Task: estimate the DFT-LDA result for Na2PtO2 (Immm) (remark: without LO-TO splitting).
Answer: highest phonon wavenumber at q = 0 (without LO–TO splitting) 566 cm⁻¹